{"compound": "K2PbVCl6", "space_group": "P-1", "method": "r2SCAN+U+rVV10", "V-projected spin moment magnitude from a calculation with spin-orbit coupling [μB]": 2.49}
{"compound": "K2NpI4Cl2", "space_group": "No. 12", "method": "r2SCAN+U", "Np-projected spin moment magnitude from a calculation with spin-orbit coupling [μB]": 2.80}
{"compound": "Ba3Ce2UN6", "space_group": "No. 12", "method": "DFT (r2SCAN)", "Ce-projected spin moment magnitude from a calculation with spin-orbit coupling [μB]": 0.17, "U-projected spin moment magnitude from a calculation with spin-orbit coupling [μB]": 0.58, "total spin magnetic moment with spin-orbit coupling [μB per formula unit]": 1.28}
{"compound": "MgCr3Am4O12", "space_group": "No. 2", "method": "r2SCAN+U", "Cr-projected spin moment magnitude from a calculation with spin-orbit coupling [μB]": 2.34, "Am-projected spin moment magnitude from a calculation with spin-orbit coupling [μB]": 5.08, "total spin magnetic moment with spin-orbit coupling [μB per formula unit]": 25.38}
{"compound": "Tutton salt Tl2Mn(SO4)2·6H2O", "method": "r2SCAN+U+rVV10", "Mn-projected spin moment magnitude from a calculation with spin-orbit coupling [μB]": 4.27, "total spin magnetic moment with spin-orbit coupling [μB per formula unit]": 5.00}
{"compound": "Ni3TeO6", "space_group": "No. 148", "method": "r2SCAN+U", "Ni-projected spin moment magnitude from a calculation with spin-orbit coupling [μB]": 1.69}
{"compound": "MoNiPt2", "space_group": "I4/mmm", "method": "DFT (r2SCAN)", "Mo-projected spin moment magnitude from a calculation with spin-orbit coupling [μB]": 0.28, "total spin magnetic moment with spin-orbit coupling [μB per formula unit]": 0.32}
{"compound": "Cs3Na2PuCl9", "space_group": "P-3m1", "method": "r2SCAN+rVV10", "Pu-projected spin moment magnitude from a calculation with spin-orbit coupling [μB]": 3.66, "total spin magnetic moment with spin-orbit coupling [μB per formula unit]": 3.84}
{"compound": "CsBaMn2I8", "space_group": "P-3", "method": "r2SCAN+U+rVV10", "Mn-projected spin moment magnitude from a calculation with spin-orbit coupling [μB]": 4.42, "total spin magnetic moment with spin-orbit coupling [μB per formula unit]": 9.06}
{"compound": "Ba4ZnIr2O10", "space_group": "No. 36", "method": "DFT (r2SCAN)", "Ir-projected spin moment magnitude from a calculation with spin-orbit coupling [μB]": 0.70}
{"compound": "Ce2PuN2Te2", "space_group": "No. 12", "method": "DFT (r2SCAN)", "Ce-projected spin moment magnitude from a calculation with spin-orbit coupling [μB]": 0.74, "Pu-projected spin moment magnitude from a calculation with spin-orbit coupling [μB]": 3.66, "total spin magnetic moment with spin-orbit coupling [μB per formula unit]": 5.82}
{"compound": "MgTa2Co2", "space_group": "P4/mbm", "method": "DFT (r2SCAN)", "Co-projected spin moment magnitude from a calculation with spin-orbit coupling [μB]": 0.88}
{"compound": "K2SrPuF8", "space_group": "No. 119", "method": "r2SCAN+U", "Pu-projected spin moment magnitude from a calculation with spin-orbit coupling [μB]": 3.45, "total spin magnetic moment with spin-orbit coupling [μB per formula unit]": 3.85}
{"compound": "TlBe2PuF8", "space_group": "No. 148", "method": "DFT (r2SCAN)", "Pu-projected spin moment magnitude from a calculation with spin-orbit coupling [μB]": 4.29, "total spin magnetic moment with spin-orbit coupling [μB per formula unit]": 4.88}
{"compound": "Na2AgUS4", "space_group": "No. 10", "method": "DFT (r2SCAN)", "U-projected spin moment magnitude from a calculation with spin-orbit coupling [μB]": 1.07}
{"compound": "Co(IO3)2·4H2O", "space_group": "No. 14", "method": "r2SCAN+rVV10", "Co-projected spin moment magnitude from a calculation with spin-orbit coupling [μB]": 2.57, "total spin magnetic moment with spin-orbit coupling [μB per formula unit]": 3.00}
{"compound": "Fr3Mn2Br8", "space_group": "No. 166", "method": "r2SCAN+U+rVV10", "Mn-projected spin moment magnitude from a calculation with spin-orbit coupling [μB]": 4.24, "total spin magnetic moment with spin-orbit coupling [μB per formula unit]": 9.01}
{"compound": "W2Mn5AlB2", "space_group": "P4/mbm", "method": "DFT (r2SCAN)", "W-projected spin moment magnitude from a calculation with spin-orbit coupling [μB]": 0.34, "total spin magnetic moment with spin-orbit coupling [μB per formula unit]": 7.23}
{"compound": "FeNi2Pt6", "space_group": "Fmmm", "method": "DFT (r2SCAN)", "Fe-projected spin moment magnitude from a calculation with spin-orbit coupling [μB]": 3.46, "Ni-projected spin moment magnitude from a calculation with spin-orbit coupling [μB]": 1.03, "Pt-projected spin moment magnitude from a calculation with spin-orbit coupling [μB]": 0.35, "total spin magnetic moment with spin-orbit coupling [μB per formula unit]": 7.33}
{"compound": "VCuSn2", "space_group": "No. 129", "method": "DFT (r2SCAN)", "V-projected spin moment magnitude from a calculation with spin-orbit coupling [μB]": 2.44}
{"compound": "LuPuSe2", "space_group": "No. 166", "method": "DFT (r2SCAN)", "Pu-projected spin moment magnitude from a calculation with spin-orbit coupling [μB]": 5.02, "total spin magnetic moment with spin-orbit coupling [μB per formula unit]": 5.65}
{"compound": "IrSbXeF12", "space_group": "No. 9", "method": "r2SCAN+rVV10", "Ir-projected spin moment magnitude from a calculation with spin-orbit coupling [μB]": 0.80}
{"compound": "NiRhPdPt", "space_group": "No. 119", "method": "DFT (r2SCAN)", "Ni-projected spin moment magnitude from a calculation with spin-orbit coupling [μB]": 0.99, "Rh-projected spin moment magnitude from a calculation with spin-orbit coupling [μB]": 0.99, "Pd-projected spin moment magnitude from a calculation with spin-orbit coupling [μB]": 0.37, "Pt-projected spin moment magnitude from a calculation with spin-orbit coupling [μB]": 0.46, "total spin magnetic moment with spin-orbit coupling [μB per formula unit]": 2.68}
{"compound": "Ra2FeTaO6", "space_group": "Fm-3m", "method": "r2SCAN+U", "Fe-projected spin moment magnitude from a calculation with spin-orbit coupling [μB]": 4.06}
{"compound": "La2TaRh3As4", "space_group": "No. 115", "method": "DFT (r2SCAN)", "Ta-projected spin moment magnitude from a calculation with spin-orbit coupling [μB]": 0.34, "total spin magnetic moment with spin-orbit coupling [μB per formula unit]": 0.77}
{"compound": "Ra2PuAmO6", "space_group": "No. 225", "method": "DFT (r2SCAN)", "Pu-projected spin moment magnitude from a calculation with spin-orbit coupling [μB]": 3.02, "Am-projected spin moment magnitude from a calculation with spin-orbit coupling [μB]": 4.75}
{"compound": "Pu2Si2O7", "space_group": "No. 12", "method": "r2SCAN+U", "Pu-projected spin moment magnitude from a calculation with spin-orbit coupling [μB]": 4.28}
{"compound": "MnTa2Te4", "space_group": "No. 12", "method": "DFT (r2SCAN)", "Mn-projected spin moment magnitude from a calculation with spin-orbit coupling [μB]": 4.27}
{"compound": "Co2Ni2Pt7", "space_group": "No. 2", "method": "DFT (r2SCAN)", "Co-projected spin moment magnitude from a calculation with spin-orbit coupling [μB]": 2.21, "Ni-projected spin moment magnitude from a calculation with spin-orbit coupling [μB]": 1.02, "Pt-projected spin moment magnitude from a calculation with spin-orbit coupling [μB]": 0.33, "total spin magnetic moment with spin-orbit coupling [μB per formula unit]": 8.36}
{"compound": "Rb2MnPo2S6", "space_group": "No. 193", "method": "r2SCAN+rVV10", "Mn-projected spin moment magnitude from a calculation with spin-orbit coupling [μB]": 4.39, "total spin magnetic moment with spin-orbit coupling [μB per formula unit]": 4.98}
{"compound": "LiPuCl6", "space_group": "No. 162", "method": "r2SCAN+rVV10", "Pu-projected spin moment magnitude from a calculation with spin-orbit coupling [μB]": 2.95}
{"compound": "Na3UTe4", "space_group": "No. 13", "method": "r2SCAN+rVV10", "U-projected spin moment magnitude from a calculation with spin-orbit coupling [μB]": 1.52}